Calculated properties

When a B2 cobalt aluminide(110) slab in Pm-3m, no. 221 is calculated with r2SCAN, the specific surface energy is 2.39 J m⁻². When rhombohedral gadolinium molybdenum oxide Gd6MoO12 in R-3, no. 148 is calculated with r2SCAN, the site magnetic moment (max.) is 6.83 μ_B, the magnetization is 0.00 T and the energy of the lowest non-ferromagnetic order relative to the ferromagnetic state is -5 meV per magnetic atom.